Computed values

With DFT (r2SCAN), we obtain for C₃WY₃ in Cmcm a magnetic moment of 0.07 μB per atom.
With r²SCAN+SOC, we obtain for NaBi(CO3)2 in Pmc21 a spin splitting of the valence band of 0.00 meV, a spin-splitting energy ΔE (CB) of 110 meV and a conduction-band spin-splitting constant α of 0.67 eV Å.
Calculations on FeNi₆Pd₂ in C2/m with DFT (r2SCAN) yield a magnetic moment of 0.91 μB per atom.
Calculations on Li₃NdSe₃ in R3̄ with DFT (r2SCAN) (remark: 4f levels left out) yield a distance to the convex hull of 14 meV/atom and a mass per unit volume of 4.08 g/cm3.
With hybrid DFT (HSE06), we obtain for RbPuGeS3 in P21/m a calculated bandgap of 1.42 eV.
With r²SCAN+rVV10, we obtain for As₈Se₉ in R3̄m a closest As–As contact distance of 2.54 angstrom and a NN As–Se separation of 2.61 angstrom.
Calculations on C14H12INTe in P-1 with r²SCAN+rVV10 yield a cell volume per atom of 11.6 A^3/atom.
Calculations on AlLaSn in P6̄m2 with DFT (r2SCAN) yield an Im ε_inter at ħω = 0.5 eV of 87, an Im ε_inter at ħω = 0.75 eV of 49, an Im ε_inter at ħω = 1 eV of 35, an Im ε_inter at ħω = 1.25 eV of 32, an Im ε_inter at ħω = 1.5 eV of 32 and an Im ε_inter at ħω = 2 eV of 13.
With DFT (r2SCAN), we obtain for fcc Pb a reflectance at 450 nm of 71 %, a reflectance at 550 nm of 71 %, a reflectance at 633 nm of 68 % and a reflectance at 650 nm of 67 %.
Calculations on Sr2MgSi2O7 in P21/c with DFT (r2SCAN) yield an E_form of -3.22 eV per atom. Experiment gives Sr2MgSi2O7 (P-421m) a formation enthalpy of -921.74 kcal/mol (298 K).
With DFT (r2SCAN), we obtain for BLaN in Cmcm a NN B–N separation of 1.46 angstrom and a NN La–N separation of 2.56 angstrom.
With DFT (r2SCAN), we obtain for La3NiIr2Zn3 in P-62m a σ_abs/V for a small spherical nanoparticle in water at λ = 400–700 nm of 14 μm²/μm³ and a σ_abs/V for a small spherical nanoparticle in water at λ = 700–1350 nm of 4.9 μm²/μm³.